Computed values

crystal, space group, case, theory, remark, result
Bi2S2ICl, "P3m1, No. 156", lattice parameters set to Bi2Se2ICl values, HSE06+D3, -, theoretical energy gap 1.53 eV
CsHgAs3O6, "R3, No. 146", -, HSE06@PBE, -, theoretical smallest direct gap 3.059 eV
Ti2Fe2Ir2AlGa, P-4m2, -, r2SCAN meta-GGA, -, "C33 398.3 GPa; C44 144.8 GPa; Voigt-Reuss-Hill Poisson ratio ν_VRH 0.255; speed of sound (longitudinal, polycrystalline) 6.187 km s⁻¹; polycrystalline shear wave velocity 3.548 km s⁻¹; Debye temperature derived from elastic moduli 496.6 K"
FeInF6, R-3m, -, DFT (PBEsol), not the ground state, lowest optical phonon frequency at Γ (imaginary shown as negative) -120.1 cm-1